Crystal & System & Method & WBI of the Ge–N bond to the leaving group & IAO net charge q(Ge) of the central atom [e] & Partial charge on the leaving nitrogen from intrinsic atomic orbital analysis [e] \\
\hline
second intermediate in the aqueous cleavage of the Ge-N bond of GeF3-NH2 (a cluster model of the oxidised surface of a nitride of Ge) by HF with H3O⁺ & 3 further explicit waters, etchant at 1 mol/L, its parts already together, associative path; at this point: adduct & ωB97M-V/SMD//B3LYP-D4 & 0.60 & 1.93 & -0.75 \\